InGeTe3 (P-31m), scheme: MBD-FI, parts: layers by HSE06+MBD-FI (on r2SCAN+rVV10's structures) → HSE06 exfoliation energy per unit area with many-body dispersion (MBD-FI) 14.3 meV/Å^2
ScIn2Se4 (R-3m), scheme: MBD-FI, parts: layers by HSE06+MBD-FI → HSE06 exfoliation energy per unit area with many-body dispersion (MBD-FI) 15.7 meV/Å^2
o'-P2O5, scheme: MBD-FI, parts: layers by HSE06+MBD-FI (on r2SCAN+rVV10's structures) → HSE06 exfoliation energy per unit area with many-body dispersion (MBD-FI) 33.2 meV/Å^2
MgRh2Te4 (C2/m), scheme: MBD-FI, parts: layers by HSE06+MBD-FI (on r2SCAN's structures, with its gain from restacking) → HSE06 exfoliation energy per unit area with many-body dispersion (MBD-FI) 27.5 meV/Å^2
AsPO4 (Pnma), scheme: MBD-FI, parts: layers by HSE06+MBD-FI (on r2SCAN+D4's structures) → HSE06 exfoliation energy per unit area with many-body dispersion (MBD-FI) 47.2 meV/Å^2
monoclinic GaTe (C2/m), scheme: MBD-FI, parts: layers by HSE06+MBD-FI → HSE06 exfoliation energy per unit area with many-body dispersion (MBD-FI) 12.7 meV/Å^2
ZnMoTeO6 (P21212), scheme: MBD-FI, parts: layers by HSE06+MBD-FI (on r2SCAN+rVV10's structures) → HSE06 exfoliation energy per unit area with many-body dispersion (MBD-FI) 24.5 meV/Å^2
PbCN2 (Pnma), scheme: MBD-FI, parts: layers by HSE06+MBD-FI (on r2SCAN+rVV10's structures) → HSE06 exfoliation energy per unit area with many-body dispersion (MBD-FI) 16.6 meV/Å^2